Simulation summary

| formula | symmetry | case | method | remark | result | lab value |
|---|---|---|---|---|---|---|
| Sn₂CuAu₂Ni | Immm, No. 71 | uniaxially strained by +2.25% along [001] | PBEsol | without LO-TO splitting | highest optical phonon frequency at Γ 188 cm^-1 | - |
| SnIrNiMn | Pmmm, No. 47 | - | PBEsol | - | DOS within ~0.2 eV of E_F 0.499 states/eV per atom; Fermi-surface average of v_F 3.558 10⁵ m/s; degree of spin polarisation around E_F -36.15 %; G_VRH 83.76 GPa; E_VRH 219.3 GPa; maximum local spin moment 3.513 μ_B | - |
| Ru₂LaSiAs | I4mm, No. 107 | +1% (001) biaxial strain | PET-MAD-S 1.6 (machine-learned potential) | - | frequency of the lowest Γ-point optical mode (negative values denote imaginary frequencies) 95.38 cm^-1 | - |
| BiPO4 | Cmcm | - | HSE06 | - | theoretical minimum direct band gap 5.484 eV | - |
| ordered Zr₂As₀.₂₅P₀.₇₅ | I4mm, No. 107 | - | MACE-MPA-0 (machine-learned potential) | - | polycrystalline shear wave velocity 3.261 km/s; elastic-constant Debye temperature T_D 412.0 K | - |
| MoPt2-type Pt₂W | - | 8 GPa | LAK | - | mean atomic volume 15.1 Å3/atom | - |
| In4NAs3 | Pmm2 | - | SevenNet-l3i5 (machine-learned potential) | - | mean atomic volume 25.2 Å3/atom | - |
| Al₃PAs₂ | I-4m2, No. 119 | 3 GPa | HSEsol | - | theoretical minimum direct band gap 2.407 eV | - |
| Al₂TlIn₂Sb₅ | Imm2, No. 44 | 6 GPa | PBEsol | - | theoretical minimum direct band gap 0.487 eV | - |
| MnNi3S4 | P-43m | - | PBEsol | without LO-TO splitting | highest optical phonon frequency at Γ 437 cm^-1 | - |
| SiC | I212121 | - | r2SCAN | - | G_VRH 139.1 GPa; E_VRH 335.3 GPa; VRH Poisson's ratio 0.206; H_V (empirical estimate) 21.00 GPa; longitudinal sound speed in the polycrystalline material 11.13 km/s; polycrystalline shear wave velocity 6.773 km/s | SiC (4H, P63mc): Young's modulus = 480 GPa (single crystal, 298 K, p-type layer, doubly-clamped beams, resonant beam frequency); SiC (P63mc): Poisson's ratio = 0.17 (ceramic, X-ray elastic constant from (2.0.15) plane, sintered, textured, X-ray diffraction under bending); SiC (phase not stated): hardness = 2500 kgf/mm², longitudinal speed of sound = 12.18 km/s (ceramic, SiC-B grade, density 3.23 g/cm3), transverse speed of sound = 7485 m/s (ceramic); SiC (α, P63mc): shear modulus = 197 GPa |
| HfSe | P-6m2 | - | r2SCAN | - | theoretical E_gap 0.00 eV | - |